DFT results

compound & symmetry & system & method & computed band gap [eV] \\
\hline
PbLi2Sn & Fm-3m & (110) surface, 9.9 Å film & r²SCAN+D3(BJ) & 0.0 \\